{"compound": "CaSn4Te5", "space_group": "Immm, orthorhombic", "method": "r2SCAN+rVV10", "theoretical bandgap energy [eV]": 0.46}
{"compound": "CoLiO7P2", "space_group": "P1, triclinic", "method": "r2SCAN+U", "net spin moment [μB per atom]": 0.00}
{"compound": "AuBaLaSe3", "space_group": "Cmcm, orthorhombic", "method": "r2SCAN+rVV10", "conduction-band density-of-states effective mass [m0]": 1.3, "300 K effective density of conduction-band states N_C [cm^-3]": 3.8e+19, "gap to the next-higher conduction band [eV]": 0.06, "effective mass of a hole (m*_h) [m0]": 0.69, "m_h* (DOS) [m0]": 0.75, "effective density of states in the valence band at 300 K [cm^-3]": 1.6e+19}
{"compound": "Nb3Ta2", "space_group": "Fmmm, orthorhombic", "method": "r2SCAN", "reflectance at a wavelength of 450 nm [%]": 51, "reflectance at a wavelength of 550 nm [%]": 47, "reflectance at a wavelength of 633 nm [%]": 50, "reflectance at a wavelength of 650 nm [%]": 53}
{"compound": "CuNi5", "space_group": "P-6m2, hexagonal", "method": "r2SCAN", "number of 3d electrons per nickel atom in filled states": 8.8, "barycentre of the filled part of the Ni 3d band referenced to the Fermi energy [eV]": -2.36, "number of 3d electrons per copper atom in filled states": 9.8, "barycentre of the filled part of the Cu 3d band referenced to the Fermi energy [eV]": -2.99}
{"compound": "gold(II) sulfate", "space_group": "P-1, triclinic", "method": "r2SCAN+rVV10", "C11 [GPa]": 74.6, "C12 [GPa]": 13.8, "C13 [GPa]": 24.8, "C22 [GPa]": 29.8, "C23 [GPa]": 21.2, "C33 [GPa]": 50.5}
{"compound": "Ba3BiPd8", "space_group": "R3m, rhombohedral", "method": "r2SCAN", "imaginary part of the interband dielectric function at 0.5 eV": 42, "imaginary part of the interband dielectric function at 0.75 eV": 26, "imaginary part of the interband dielectric function at 1 eV": 23, "imaginary part of the interband dielectric function at 1.25 eV": 20, "imaginary part of the interband dielectric function at 1.5 eV": 20, "imaginary part of the interband dielectric function at 2 eV": 17}
{"compound": "Cl6KPuSn", "space_group": "P42nm, tetragonal", "method": "r2SCAN+U", "Pu local moment [μB]": 4.72}
{"compound": "CaF5Hg", "space_group": "C2/c, monoclinic", "method": "r2SCAN", "theoretical bandgap energy [eV]": 0.33}
{"compound": "CoCsF6", "space_group": "C2/m, monoclinic", "method": "r2SCAN+U", "⟨q_Bader⟩(Cs) [e]": 0.97, "⟨q_Bader⟩(Co) [e]": 2.13, "⟨q_Bader⟩(F) [e]": -0.52}
{"compound": "Dy3Ge3Ru2", "space_group": "Cmcm, orthorhombic", "method": "r2SCAN", "resistivity–mean free path product along the worst axis [×10⁻¹⁶ Ω m²]": 44.7}
{"compound": "Mn2Pd3Sb", "space_group": "P-3m1, trigonal", "method": "r2SCAN", "number of 5p electrons per antimony atom in filled states": 3.7, "barycentre of the filled part of the Sb 5p band referenced to the Fermi energy [eV]": -4.34}
{"compound": "Mg2Pd9Te", "space_group": "P4/mmm", "method": "r2SCAN", "theoretical SOC-corrected band gap [eV]": 0.00}
{"compound": "Cl2F4IrK", "space_group": "P42/mcm, tetragonal", "method": "r2SCAN", "ΔH_f [eV atom⁻¹]": -1.73}
{"compound": "LaTmS3", "space_group": "P21/m", "method": "r2SCAN", "modulus of rigidity (G) [GPa]": 38.7, "Young's modulus of elasticity [GPa]": 100, "transverse contraction ratio": 0.29, "D_calc [g/cm³]": 5.74, "modulus of hydrostatic compression [GPa]": 80.0, "universal anisotropy": 0.18}
{"compound": "InRh2", "space_group": "Pnma, orthorhombic", "method": "r2SCAN", "resistivity–mean free path product along the worst axis [×10⁻¹⁶ Ω m²]": 16.2}
{"compound": "CaAl2B28", "space_group": "P1", "method": "r2SCAN", "C11 [GPa]": 423, "C12 [GPa]": 66.1, "C13 [GPa]": 80.0, "C22 [GPa]": 437, "C23 [GPa]": 62.4, "C33 [GPa]": 471}
{"compound": "Cr6S8Y", "space_group": "R-3, rhombohedral", "method": "r2SCAN", "N_4d(E_F) of Y in states/(eV·Y atom)": 0.070, "N_3d(E_F) of Cr in states/(eV·Cr atom)": 0.30, "N_3p(E_F) of S in states/(eV·S atom)": 0.063}
{"compound": "C20H22N8Pd", "space_group": "P-1, triclinic", "method": "r2SCAN+rVV10", "theoretical lowest direct bandgap [eV]": 2.32}
{"compound": "lanthanum sulfobromide", "space_group": "P21/c, monoclinic", "method": "r2SCAN+rVV10", "S quadrupolar coupling magnitude [MHz]": 1.67, "S NQR frequency ν_NQR (highest line) [MHz]": 0.893, "V_zz(Br) [×10²¹ V/m²]": -8.68, "η of the EFG at Br": 0.74, "Br quadrupolar coupling magnitude [MHz]": 64.8, "Br NQR frequency ν_NQR (highest line) [MHz]": 35.3}
{"compound": "AgPO2F2", "space_group": "C2/c", "method": "r2SCAN + SOC", "spin splitting of the valence band [meV]": 0.00, "VB spin-splitting coefficient α [eV Å]": 0.00, "energy separation of the spin-split conduction bands [meV]": 0.00, "conduction-band spin-splitting constant α [eV Å]": 0.00}
{"compound": "In4Pd4Sr3", "space_group": "I-43m, cubic", "method": "r2SCAN", "ΔH_f [eV atom⁻¹]": -0.66}
{"compound": "As3V5", "space_group": "Pnma, orthorhombic", "method": "r2SCAN", "⟨q_Bader⟩(V) [e]": 0.87, "⟨q_Bader⟩(As) [e]": -1.45}
{"compound": "InNb3V8", "space_group": "P3m1, trigonal", "method": "r2SCAN", "hyperbolic bandwidth [eV]": 0.00, "mean ε2 over 800–2500 nm (interband only, no Drude term)": 59}